Computed values

compound; case; functional; remark; result
corundum (Al2O3); defect pair of a C dopant on an Al site and a Ga dopant on an Al site, charge +1, C1 symmetry, local vibrational mode: the 3rd highest of 3, mostly of atoms other than the defect's C; r2SCAN; -; "kinetic energy distribution (KED) fraction for the more strongly contributing of 2 O atoms located 1.30 Å from the defect C 0.33; KE(O)/KE(mode) for O at 1.30 Å from defect C (lower ratio of 2 such atoms) 0.33; fraction of the mode's kinetic energy on one O atom 1.29 Å from the defect C atom 0.33"
CO2 dissociation to CO + O on Ir(111) with 5.8 preadsorbed CO per nm²; 1.03 nm² of surface per periodic cell; rev-vdW-DF2; not checked against measurements; reaction energy relative to isolated adsorbed species, without coadsorbate interactions -0.48 eV
metathesis reaction WCl6 + BH3 → WHCl5 + BH2Cl in the gas phase; -; PBE0-D3(BJ)//ωB97X-D3(BJ); not checked against measurements; ΔH_rxn at 298 K -18.5 kJ/mol
W(110) bearing 8.0 terrace F per nm²; etch step *WOF + *F → WOF2(g) (the W is an adatom, and takes F from the terrace), simulation cell with a 1.13 nm² cross-section parallel to the surface; RPBE//r²SCAN+rVV10; "not checked against measurements; a higher saddle may lie on the way; other bonds change too; the product is barely a minimum; the saddle may be that of another motion"; reverse barrier from the adsorbed products -0.03 eV
MoS2 (monolayer) after 1:2 replacement of sulfur by oxygen (2.9 S nm⁻² replaced); simulation cell with a 1.40 nm² cross-section parallel to the surface; r²SCAN+rVV10; "a rebuilt layer, which a real surface needn't reach; from a provisional projection; this coverage is unstable against its neighbours, or a lower structure was missed"; "mean ICOHP per O–Mo bond, added O with 3 Mo neighbours -3.74 eV; ICOBI bond index of the O–Mo bonds, averaged over added O with Mo coordination number 3 0.56"
decomposition of surface-bound BH3 to surface-bound BH2 and hydrogen adatom on Rh(111); -; RPBE//rev-vdW-DF2; not checked against measurements; reaction energy relative to isolated adsorbed species, without coadsorbate interactions -0.17 eV
decomposition of surface-bound CH2NH to surface-bound CH2N and hydrogen adatom on Mo(111); -; optB88-vdW//rev-vdW-DF2; not checked against measurements; reaction energy relative to isolated adsorbed species, without coadsorbate interactions -0.32 eV
the third intermediate in the aqueous cleavage of the Si-Si bond of SiH2F-SiH3 (a cluster model of silicon) by HF2⁻; "3 further explicit waters, etchant at 1 mol/L, associative path; at this point: with the bond broken and a new group on the center"; B3LYP-D4/C-PCM; -; interatomic distance r(Si-Si) for the bond to the departing group 5.257 angstrom